First-principles data

With HSE06, we obtain for Mo(Al) in 2H-AlN (charge +2, spin 1/2, about Cs symmetry, nucleus: Al with 4 N at 1.86 to 1.94 Å, 3.21 Å from the atom with the most spin, mean of 2 alike) (remark: the isotropic part lacks core polarization) a ²⁷Al isotropic hyperfine coupling constant of 18.0 MHz and a ²⁷Al anisotropic hyperfine constant b (A∥ = a + 2b) of 1.88 MHz.